Calculated properties

Ir₂RhCo₃(112̄0) surface in P3m1, No. 156, 5.3 Å thick layer by vdW-DF-C09 → workfunction 4.64 eV